DFT results

We ran DD-PBE0 on HSE06 geometries on P on Si's site next to Sc on Si's site in 4H-SiC (P63mc) (4H polytype, charge +1, spin 1/2, on the quasi-cubic site of Si and the quasi-cubic site of Si, about C1 symmetry, nucleus: C with 4 Si at 1.88 to 1.90 Å, 2.8 Å from the atom with the most spin) and found that its ¹³C isotropic hyperfine parameter a_iso is 8.50 MHz, its b(¹³C) (where A∥ = a + 2b) is 8.66 MHz and its spin-up minus spin-down electron count in the atom's Voronoi cell is 0.075 electrons.
We ran r²SCAN on HSE06 geometries on Ge on C's site next to interstitial C in C (Fd-3m) (charge +1, spin 1/2, about C1 symmetry, nucleus: C with 3 C at 1.39 to 1.50 Å and 1 Ge at 1.82 Å, 2.13 Å from the atom with the most spin) (remark: in a test radical the isotropic part was over 25% off the all-electron value) and found that its ¹³C isotropic hyperfine parameter a_iso is 75.6 MHz and its b(¹³C) (where A∥ = a + 2b) is 9.54 MHz.